Q: What does r2SCAN+rVV10//rev-vdW-DF2 give for the reaction Al(dmap)Cl2* → AlCl2* + dmap* on Al-terminated θ-CuAl2(001) (dmap: 1-dimethylamino-2-propoxide) (remark: this method puts whole depositions too far uphill)?
A: The Δ_rE for separately adsorbed species is 0.17 eV.

Q: What does HSE06-D3(BJ)//r2SCAN+rVV10 give for the reaction Ta-O-H* + HfCl4 → Ta-O-HfCl3* + HCl (next cycle's ligand exchange; following O-H* + TaCl5 → O-TaCl4* + HCl and then O-TaCl4* + H2O → O-TaCl3(OH)* + HCl and then O-TaCl3(OH)* + H2O → O-TaCl2(OH)2* + HCl and then O-TaCl2(OH)2* + H2O → O-TaCl(OH)3* + HCl and then O-TaCl(OH)3* + H2O → O-Ta(OH)4* + HCl; the grafted Ta is bonded to one O and one OH of the surface) on hydroxylated α-cristobalite SiO₂(101) with 4.9 single silanols per nm² (1.63 nm² cell) (remark: r2SCAN+rVV10 missed its lab check on barriers; a higher saddle may lie on the way)?
A: The ΔE‡ (from the adsorbed state) is 1.13 eV, the transition state energy with respect to the isolated reactants is -1.04 eV, the E_a,rev (from adsorbed products) is 0.20 eV and the overall energy barrier including desorption (largest rise from any state to a later one) is 1.16 eV.

Task: estimate the DFT (PBEsol) result for Sc-doped layered hexagonal GaN (33.3% of cation sites, layers held flat) (clamped to the wurtzite phase's (0001) plane at -1% biaxial strain, one quasi-random Ga32Sc16N48 cell) (remark: not checked against measurements).
Answer: energy relative to the wurtzite film 359.6 meV per formula unit

Task: estimate the LAK on r2SCAN geometries result for an O atom (bonded to 1 Ga and 3 Zn; 2.96 Å from the defect) at interstitial H (charge -1; as a hydroxyl; nearest metals Ga at 2.2 Å, Ga at 2.4 Å, Zn at 2.4 Å, Zn at 2.6 Å and Zn at 2.7 Å) in amorphous Ga-Zn oxide (Ga:Zn = 1:1) (remark: such values missed their lab check; a learned potential made the glass; metals trap two of the electrons, and in HSE06 such forms are almost never as stable as charge +1; includes a lasting rearrangement of the glass).
Answer: ¹⁷O quadrupole coupling C_Q (eQV_zz/h) 3.29 MHz